DFT results

At the DFT-r2SCAN level, the (11-20) surface of Na2SrO2 [P-3m1] (7.5 Å film) shows an ionization energy of 3.7 eV.
At the r2SCAN+D3(BJ) level, ordered TiBr<sub>2.5</sub>I<sub>0.5</sub> [Amm2, orthorhombic] shows a lattice constant a of 6.030 Å, a b of 11.46 Å, a unit-cell edge length c of 6.871 Å, a density ρ of 4.352 g/cm³, an average nearest-neighbour interatomic distance of 2.579 Å and a mean Ti–neighbor distance (7 nearest neighbors) of 2.618 Å.
At the PET-OMat-S (machine-learned potential) level, AuAg2In [I4/mmm] (remark: without LO-TO splitting) shows a highest phonon wavenumber at q = 0 (without LO–TO splitting) of 134 1/cm.
At the mBEEF level, Zn at the Ni position (ZnNi) (site 3 of 4) in Al<sub>7</sub>Cu<sub>3</sub>Ni<sub>4</sub> [Amm2, orthorhombic] (12.5% Zn) shows a mean density of states in a window of roughly ±0.4 eV centred on E<sub>F</sub> of 0.275 states/eV per atom.
According to DFT-r2SCAN, ordered FeAsSb<sub>0.75</sub>P<sub>0.25</sub> [Cm, monoclinic] has an average volume per atom of 16 Å³/atom.
According to EAM (force field), Ni<sub>5</sub>Ti [F-43m, cubic] has a bulk modulus B<sub>0</sub> of 134 GPa.
According to PET-OMat-S (machine-learned potential), a neutral Cs vacancy in Cs2NbSBr5 [I4mm] (36-atom cell, from the pure elements) has a defect formation enthalpy ΔH<sub>f</sub> of 3.8 eV.
At the DFT-HSE06 level, the (010) surface of La2C2O [C2/c] (4.3 Å film) (remark: doubtful) shows an E<sub>vac</sub> − E<sub>F</sub> of 1.6 eV.